[r2SCAN meta-GGA] Sc3Ni2Cu in #123: formation energy per atom = -0.40 eV/atom
[r²SCAN+rVV10] K2SrMgBr6 in #14: absolute value of eQV_zz/h at the strontium nucleus = 5.40 MHz, highest zero-field quadrupole resonance frequency of the Sr nuclei = 0.890 MHz, electric field gradient V_zz at Mg = 0.198 ×10²¹ V/m², EFG asymmetry (Mg) = 0.31, absolute value of eQV_zz/h at the magnesium nucleus = 0.953 MHz, highest zero-field quadrupole resonance frequency of the Mg nuclei = 0.281 MHz
[r²SCAN with spin–orbit coupling] Cs2KIrO6 in #225: spin-orbit split-off energy = 0.018 eV, spin splitting of the valence band = 0.00 meV, valence-band spin-splitting constant = 0.00 eV Å, conduction-electron spin splitting = 0.00 meV, conduction band spin splitting parameter α_c = 0.00 eV Å
[r2SCAN meta-GGA] AgIn5 in #123: reflectance at 450 nm = 89 %, reflectance at 550 nm = 89 %, reflectance at 633 nm = 89 %, reflectance at 650 nm = 89 %
[HSE06 hybrid DFT] TmCu3S3 in #148 (remark: 4f levels left out): theoretical band-gap energy = 2.39 eV
[r²SCAN+rVV10] CsMnSe2 in #15: splitting between the top valence band and the next same-spin band = 0.04 eV
[r2SCAN meta-GGA] Y2Ir2Al in #15: wavelength of the dip in reflectivity = 540 nm, reflectance at the dip minimum = 43 %
[r2SCAN meta-GGA] Au2ZnAl in C2/m: Au–Al nearest-neighbor distance = 2.71 angstrom, d_NN(Zn–Zn) = 2.73 angstrom
[r2SCAN meta-GGA] KGd2NbO6 in C2/m: mean Bader effective charge Q_B of K = 0.83 e, mean Bader effective charge Q_B of Gd = 2.18 e, mean Bader effective charge Q_B of Nb = 2.72 e, mean Bader effective charge Q_B of O = -1.32 e
[r²SCAN+rVV10] Li4Eu3Bi4 in Immm: 5d orbital population per Eu atom (occupied states) = 1.6, 4f orbital population per Eu atom (occupied states) = 6.9, E_F-referenced center of mass of the occupied Eu 4f partial DOS = -0.31 eV, 6s orbital population per Bi atom (occupied states) = 1.6, E_F-referenced center of mass of the occupied Bi 6s partial DOS = -10.61 eV, 6p orbital population per Bi atom (occupied states) = 4.0
[r2SCAN meta-GGA] La3Au8Ga3 in #12: mean atoms-in-molecules (AIM) basin volume for La = 21.1 Å3, mean atoms-in-molecules (AIM) basin volume for Au = 23.6 Å3, mean atoms-in-molecules (AIM) basin volume for Ga = 14.8 Å3
[r2SCAN meta-GGA] BaMn3Ge2 in #194: Mn–Ge nearest-neighbor distance = 2.58 angstrom, d_NN(Mn–Mn) = 2.71 angstrom, Ba–Ge nearest-neighbor distance = 3.41 angstrom
[r2SCAN meta-GGA] CrMn6Ge6 in P6/mmm: chromium 3d density of states at the Fermi energy per eV per chromium atom = 0.54, manganese 3d density of states at the Fermi energy per eV per manganese atom = 0.45, germanium 4s density of states at the Fermi energy per eV per germanium atom = 0.016, germanium 4p density of states at the Fermi energy per eV per germanium atom = 0.15
[r2SCAN meta-GGA] Mg(BH4)2 in #22: mean Bader effective charge Q_B of Mg = 1.73 e, mean Bader effective charge Q_B of B = 1.78 e, mean Bader effective charge Q_B of H = -0.66 e
[r²SCAN+rVV10] Cs2MnPo2 in #72: max. atomic-sphere spin moment m_s = 4.40 μB
[r²SCAN+U] CdPuO4 in #65: total magnetic moment per atom = 0.00 μB/atom
[r²SCAN+rVV10 shifted to the HSE06 gap] BaMnSiSe4 in #11: static index of refraction (electronic only) = 2.46, ε_∞ = 6.06, real part of the complex refractive index at 589 nm = 2.62, long-wavelength Δn = 0.062, birefringence at 589 nm = 0.054, photon energy hν at the 1 per micron onset of direct absorption = 2.91 eV
[r2SCAN meta-GGA] Sr2Zn4Sn3Bi in #115: 3d orbital population per Zn atom (occupied states) = 10, E_F-referenced center of mass of the occupied Zn 3d partial DOS = -7.83 eV, 5s orbital population per Sn atom (occupied states) = 1.7, E_F-referenced center of mass of the occupied Sn 5s partial DOS = -7.61 eV, 5p orbital population per Sn atom (occupied states) = 3.9, E_F-referenced center of mass of the occupied Sn 5p partial DOS = -2.70 eV
[r2SCAN meta-GGA] Mg3Ag2Zn2Ga4 in P-3m1: real permittivity ε′ at 633 nm = -9.7, ε″(633 nm) = 27
[r²SCAN+rVV10] Fr2LiLaI6 in #225: formation energy per atom = -1.69 eV/atom
[r²SCAN+rVV10] Sn2As2Te5 in P-3m1: energy spacing of the two uppermost valence bands = 0.38 eV
[r2SCAN meta-GGA] Mn5Pt6Ga in Immm: total magnetic moment per atom = 0.36 μB/atom
[r²SCAN+U] K2MgNp3O12 in #2: Np–O nearest-neighbor distance = 1.85 angstrom, Mg–O nearest-neighbor distance = 2.03 angstrom, K–O nearest-neighbor distance = 2.79 angstrom
[r²SCAN shifted to the HSE06 gap] NaPdF4 in #14: theoretical offset of the absorption onset above the band gap = 0.16 eV, photon energy hν at the 10 per micron onset of direct absorption = 2.90 eV, direct absorption coefficient at 589 nm = 0.00 per μm, ideal solar cell efficiency for a 0.5 μm thick absorber with direct absorption only = 7.5 %
[r²SCAN+rVV10 shifted to the HSE06 gap] C10H6Br4Cl2CuN2 in #15: photon energy hν at the 1 per micron onset of direct absorption = 2.95 eV, theoretical offset of the absorption onset above the band gap = 0.02 eV, photon energy hν at the 10 per micron onset of direct absorption = 4.06 eV, direct absorption coefficient at 589 nm = 0.00 per μm, ideal solar cell efficiency for a 0.5 μm thick absorber with direct absorption only = 4.1 %
[r2SCAN meta-GGA] Nb6VNi in #139: Nb–Ni nearest-neighbor distance = 2.75 angstrom, Nb–V nearest-neighbor distance = 2.75 angstrom, d_NN(Nb–Nb) = 2.79 angstrom
[r²SCAN+rVV10] CsAlP2TeS6 in #5: P–S nearest-neighbor distance = 2.03 angstrom, Al–S nearest-neighbor distance = 2.43 angstrom, P–Te nearest-neighbor distance = 2.50 angstrom, Cs–S nearest-neighbor distance = 3.64 angstrom
[r²SCAN+rVV10] GeVSe3 in #11: formation energy per atom = -0.60 eV/atom
[HSE06 hybrid DFT] Cs3BS3 in #14: theoretical direct band gap = 3.53 eV, theoretical electronic band gap E_g with SOC included = 3.51 eV
[r2SCAN meta-GGA] Co2Al3 in I4/mmm: elastic constant C11 = 252 GPa, elastic constant C12 = 124 GPa, elastic constant C13 = 110 GPa, elastic constant C33 = 258 GPa, elastic constant C44 = 132 GPa, elastic constant C66 = 126 GPa
[r2SCAN meta-GGA] MgZr3Fe8 in #160: formation energy per atom = -0.13 eV/atom
[r2SCAN meta-GGA] La3PdSn3Ge2 in #189: interband ε_2 at 3 eV = 15, interband ε_2 at 5 eV = 7.9